| formula | symmetry | case | theory | remark | result |
|---|---|---|---|---|---|
| LiBiSn$_2$O$_6$ | R3, rhombohedral | - | GGA-PBEsol | - | hole mass (harmonic mean over directions) 1.677 m_e; highest zone-centre vibration of the computed cell 692.9 cm⁻¹ |
| PdAs2 | C2/c | - | GGA-PBEsol | - | hole mass (harmonic mean over directions) 0.197 m_e; shear modulus (Hill average) 43.14 GPa; Young's modulus (Hill average) 111.5 GPa; Poisson's ratio (Hill average) 0.293; longitudinal speed of sound in a polycrystal 4.478 km/s; transverse speed of sound in a polycrystal 2.424 km/s |
| HgAlGaS4 | I-4 | 1 + 1 superlattice | r2SCAN+D3(BJ) | - | hole mass (harmonic mean over directions) 0.463 m_e |
| Sr4TeSe3 | Pm-3m | - | GGA-PBE | - | hole mass (harmonic mean over directions) 0.406 m_e |
| chalcopyrite AgAlSe$_2$ | - | - | GGA-PBE | - | hole mass (harmonic mean over directions) 0.368 m_e |
| CsCl-type RbBr | Pm$\bar{3}$m, cubic | - | r²SCAN | doubtful | hole mass (harmonic mean over directions) 1.225 m_e |
| Cs2IBr | Pmma | 2 + 2 superlattice | GGA-PBEsol | - | hole mass (harmonic mean over directions) 0.934 m_e |
| AlGaPAs | Pmm2, orthorhombic | m/n superlattice, m = 1, n = 1 | GLLB-SC | - | hole mass (harmonic mean over directions) 0.261 m_e |
| Sn$_2$GeSiO$_8$ | I$\bar{4}$, tetragonal | - | GGA-PBEsol | doubtful | hole mass (harmonic mean over directions) 8.650 m_e |
| Bi$_2$ScFeO$_6$ | R3, rhombohedral | m/n superlattice, m = 1, n = 1 | DFT-LDA | - | hole mass (harmonic mean over directions) 2.548 m_e; largest spin moment on one atom 4.074 μB |
| cubic SrTiO3 | Pm-3m | - | revPBE | doubtful | hole mass (harmonic mean over directions) 1.148 m_e |
| HCdOBr | P6$_3$mc, hexagonal | - | GGA-PBEsol | - | hole mass (harmonic mean over directions) 1.052 m_e |
| Hf2SnSiO8 | Pc | 2 + 2 superlattice | PW91 | - | hole mass (harmonic mean over directions) 2.081 m_e |
| rock-salt CaSe | Fm-3m | - | SCAN | - | hole mass (harmonic mean over directions) 0.433 m_e |
| Y$_4$AlInN$_6$ | Pmmn, orthorhombic | m/n superlattice, m = 2, n = 2 | GGA-PBE | - | hole mass (harmonic mean over directions) 0.444 m_e |
| ZrCl$_4$ | P2/c, monoclinic | - | PBE+D3(BJ) | doubtful | hole mass (harmonic mean over directions) 1.855 m_e |